Computed values

Zn2GaO3(NO3) in #46 | r2SCAN+rVV10 | heat of formation: -1.27 eV/atom
Ba2FeCoZn2As4 in #115, double counting: fixed, bands: r2scan, kelvin: 600 | r2SCAN+DMFT at 600 K with a fixed double counting, paramagnetic | band gap of the paramagnetic state from DMFT: 0.0 eV | largest PM-state long-lived site magnetic moment along one axis calculated with DMFT: 0.93 μB | max. local √⟨m_z²⟩ (DMFT): 2.11 μB
Cs3PdO2 in #136 | r2SCAN | heat of formation: -1.00 eV/atom
MgSb2SiTe6 in #148 | r2SCAN+rVV10 | net magnetization: 0.00 μ_B/atom